Computed values

r2SCAN+D3(BJ) run on monoclinic GaAlSe₃ [C2/m], free-standing 2D crystal, 2 ML finished: cleavage energy = 0.30 J/m^2
rVV10 run on In2SSe2 [C2/m], sheet, 1 layer finished: cleavage energy = 0.34 J/m^2
r2SCAN+rVV10 run on monoclinic CoTeI [C2/m], free-standing 2D crystal, 3 ML finished: cleavage energy = 0.31 J/m^2
rVV10 run on monoclinic ordered Sn₀.₅Ge₀.₅Bi₂Te₄ [P2/m], free-standing 2D crystal, 2 ML finished: cleavage energy = 0.41 J/m^2
HSE06+D3 run on orthorhombic YFBr₂ [Immm], free-standing 2D crystal, 3 ML finished: cleavage energy = 0.13 J/m^2
HSE06+D3 run on monoclinic Ge₂PtSe₂Te₂ [C2/m], free-standing 2D crystal, layer count 1 finished: cleavage energy = 0.25 J/m^2
HSE06+D3 run on rhombohedral CBiO₃ [R3̄m], free-standing 2D crystal, 2 ML finished: cleavage energy = 0.27 J/m^2
PET-OMAD-S+D3(BJ) (machine-learned potential) run on triclinic ordered ReS₀.₅Te₁.₅ [P1̄], free-standing 2D crystal, 2 ML finished: cleavage energy = 0.91 J/m^2
r2SCAN+D3(BJ) run on triclinic Ta₂AgF₁₂ [P1̄], free-standing 2D crystal, 2 ML finished: cleavage energy = 0.22 J/m^2
r2SCAN+D3(BJ) run on monoclinic Hf₃S₂Se₂Te₂ [C2], free-standing 2D crystal, layer count 1 finished: cleavage energy = 0.29 J/m^2
rVV10 run on Zr3TiTe8 [R-3m], sheet, 3 layers finished: cleavage energy = 0.40 J/m^2
HSE06+D3 run on trigonal Mg₂VI₆ [P3̄1m], free-standing 2D crystal, 2 ML finished: cleavage energy = 0.15 J/m^2
rVV10 run on monoclinic ordered Hf₀.₅Ti₀.₅PtSe₄ [C2], free-standing 2D crystal, layer count 1 finished: cleavage energy = 0.41 J/m^2
r2SCAN+D3(BJ) run on monoclinic VNi₂Te₃ [P2₁/m], free-standing 2D crystal, 2 ML finished: cleavage energy = 0.52 J/m^2
rVV10 run on monoclinic ordered In₀.₇₅Ga₀.₂₅Se₀.₇₅S₀.₂₅ [Pm], free-standing 2D crystal, layer count 1 finished: cleavage energy = 0.33 J/m^2
r2SCAN+D3(BJ) run on monoclinic ordered HfS₁.₇₅Se₀.₂₅ [Cm], free-standing 2D crystal, layer count 1 finished: cleavage energy = 0.33 J/m^2
rVV10 run on triclinic silver(II) triflate [P1̄], free-standing 2D crystal, layer count 1 finished: cleavage energy = 0.15 J/m^2
rVV10 run on SiC [R3m], sheet, 2 layers finished: cleavage energy = 0.48 J/m^2
r2SCAN+D3(BJ) run on orthorhombic TaO₂I [Cmcm], free-standing 2D crystal, layer count 1 finished: cleavage energy = 0.26 J/m^2
r2SCAN+D3(BJ) run on rhombohedral RhSb₃S₈ [R3̄m], free-standing 2D crystal, 2 ML finished: cleavage energy = 0.36 J/m^2
BEEF-vdW run on monoclinic ScSbSe₃ [P2₁/m], free-standing 2D crystal, 2 ML finished: cleavage energy = 0.19 J/m^2
r2SCAN+rVV10 run on tetragonal Cu₂Bi₂O₂SSe [P4mm], free-standing 2D crystal, 3 ML finished: cleavage energy = 2.63 J/m^2
rVV10 run on monoclinic Sb₆STe₈ [Cm], free-standing 2D crystal, layer count 1 finished: cleavage energy = 0.43 J/m^2
rVV10 run on monoclinic CaOCl [C2/m], free-standing 2D crystal, 2 ML finished: cleavage energy = 0.25 J/m^2